First-principles data

HSE06 on r²SCAN geometries run on β-Ga2O3 (C2/m) with Ta on 4.17% of the Ga sites (1.6×10²¹ cm⁻³), periodic array of neutral dopants, site beside 6 O, at the undoped r2SCAN lattice, site symmetry m, no spin-orbit coupling (remark: not checked against measurements) finished: calculated average energy of the spin-majority Ta d gap state, referenced to the valence-band maximum = 3.65 eV, calculated bottom edge of the Ta d level (majority spin) in the gap relative to the VBM = 3.61 eV, calculated E_top(Ta d, majority spin, in gap) − E_VBM = 3.70 eV, filling of the majority-spin tantalum d level in the gap = 100 %, share on Ta of the majority-spin Ta d level in the gap = 78 %